First-principles data

Within PBEsol on HSE06 geometries, a pair made of In on a lattice site and Sn on a lattice site (InSi–SnSi) in silicon (charge 0, spin 1/2, about C3v symmetry, nucleus: Si with 3 Si at 2.34 to 2.35 Å and 1 Sn at 2.52 Å, 2.52 Å from the atom with the most spin, mean of 3 alike) (remark: the isotropic part lacks core polarization) is found to have a ²⁹Si Fermi contact term of 0.88 MHz and an anisotropic ²⁹Si hyperfine constant b (A∥ = a + 2b) of -3.21 MHz.